{"compound": "SeF3⁺ + F + 2e⁻ channel in electron ionization of gaseous SeF4", "method": "r²SCAN-D4//ωB97X-D3(BJ)", "remark": "not checked against measurements", "thermochemical threshold energy at 0 K [eV]": 12.75}